crystal, symmetry, method, remark, result, observed
Cu2In2SeS3, "C2, no. 5", r2SCAN+rVV10, -, crystal density 5.09 g/cm^3; energy relative to competing phases 2 meV atom⁻¹; atomization energy per atom 3.78 eV/atom, -
CuSbS3, "R-3, no. 148", r2SCAN+rVV10, -, "r2SCAN phonon thermal conductivity in the a direction at 300 K from Boltzmann transport theory 17.60 W/(m·K); phonon thermal conductivity along b at 300 K from r²SCAN Boltzmann transport calculations 17.60 W/(m·K); lattice thermal conductivity along the c axis at 300 K (BTE, r2SCAN) 2.20 W/(m·K); phonon mean free path at 50% cumulative lattice thermal conductivity at 300 K (BTE, r2SCAN) 117.4 nm; average lattice thermal conductivity κ_L at 300 K without isotope scattering (Boltzmann transport equation, r2SCAN) 12.62 W/(m·K); four-phonon contribution to the total scattering rate of heat-carrying phonons at 300 K (BTE, r2SCAN) 8.9 %", -
BaB2S4, Cc, r2SCANh, -, calculated direct gap E_g^dir 3.76 eV; calculated E_g (with SOC) 3.65 eV; crystal density 3.15 g/cm^3; energy relative to competing phases -36 meV atom⁻¹, -
chalcopyrite AgGaSe2, I-42d, "AMSET without the carriers' screening of phonons (r2SCAN's bands fitted to HSE06's, with spin-orbit coupling)", -, electron drift mobility μ computed using AMSET at a carrier density of 10¹⁹ cm⁻³ and 600 K 153 cm²/Vs, -
rhombohedral LaOF, -, DFT (r2SCAN), -, magnetic moment 0.0 Bohr magnetons per atom, -
SnAsN3 (11-2) surface, "P2_1, no. 4", DFT (r2SCAN), perhaps lowered by a distortion, specific surface energy 0.9 J/m2, -
Li2AgIn, F-43m, "phonons alone in r2SCAN, at 300 K", -, "electron λ_mfp (300 K, r2SCAN) 12.7 nm", -
Mn2Pt5Ga, Cmmm, DFT (r2SCAN), -, volume per atom 15 Å3/atom, -
CuV2O6 (01-1) surface, "P-1, no. 2", r2SCAN+U, -, specific surface energy 0.5 J/m2, -
RbLiZn2O3, P42/mnm, DFT (r2SCAN), -, crystal density 4.96 g/cm^3; energy relative to competing phases -14 meV atom⁻¹; atomization energy per atom 3.65 eV/atom, -
fcc Pd (100) surface, -, DFT (PBEsol), -, specific surface energy 1.9 J/m2, "Pd (fcc, Fm-3m): mean surface energy 2.1 J/m²"
rock-salt LaSe, Fm-3m, DFT (PBEsol), -, electrical resistivity at 300 K 18 μΩ cm, resistivity 50 μΩ cm (NaCl type)
Hg3ZrSe2Br6, "P2_1/c, no. 14", r2SCAN+rVV10, -, magnetic moment 0.0 Bohr magnetons per atom, -
Ca2Pt3Sn5, "Cmc2_1, no. 36", r2SCAN with the coupling to phonons, -, r2SCAN Sommerfeld coefficient 7.69 mJ/(mol K²), -
Y3InO6, "Pnnm, no. 58", DFT (r2SCAN), -, volume per atom 13 Å3/atom, -
MnVO4, "Imma, no. 74", "r2SCAN with the gap of HSE06, with independent particles", -, film extinction coefficient at 248 nm 0.97; film refractive index at 248 nm 2.83, -
SrBi2O6, "P-31m, no. 162", HSE06+D3, -, calculated E_g 3.0 eV, optical gap 2.0 eV (diffuse reflectance)
Ru3ZnSi2, "P4/mmm, no. 123", DFT (r2SCAN), -, volume per atom 13 Å3/atom, -
Ba5Ag6, Cmmm, DFT (r2SCAN), -, crystal density 5.78 g/cm^3; energy relative to competing phases 10 meV atom⁻¹; atomization energy per atom 2.75 eV/atom; electronic DOS g(E_F) 0.61 per eV per atom, -
Pb3S2I2, "C2/m, no. 12", optB86b-vdW, -, volume per atom 34 Å3/atom, -
Mn3Co4Si, "R-3m, no. 166", DFT (r2SCAN), -, ΔE_f -0.3 eV/atom, -
defect chalcopyrite HgGa2S4 (100) surface, "I-4, no. 82", DFT (r2SCAN), -, VBM depth below vacuum 6.6 eV, -
SrLaMnSbO6, "Pc, no. 7", DFT (r2SCAN), -, maximum IR mode intensity 960 km/mol per formula unit; total IR intensity per unit volume 57.00 km/mol per Å³; fraction of the total IR intensity in the strongest line 13 %; highest Γ-point phonon frequency without LO–TO splitting 637 cm⁻¹, -
Pd7ZnP2, I4/mmm, DFT (r2SCAN), -, G-modulus 52 GPa; E 143 GPa, -